Simulation summary

HSE predicts that Na2ScInBr6 (R3) has a calculated band-gap energy of 3.35 eV.